Computed values

Task: estimate the rigid-ion Morse (force field) result for O4SnZr (I41md).
Answer: energy of mixing ΔE_mix (reference states: SnO2 and ZrO2, both in space group P42/mnm) 3.645 meV/atom